DFT results

formula & space group & theory & remark & mixing enthalpy with respect to Pm Si2C and Pm Si2Ge [meV/atom] \\
\hline
Si4GeC & Pm & PET-MAD-S 1.6 (machine-learned potential) & doubtful: the cell and its end members may not have kept one structure & 20.63 \\
Si8Ge3C & Pm & DFT-PBEsol & doubtful: the cell and its end members may not have kept one structure & 57.70 \\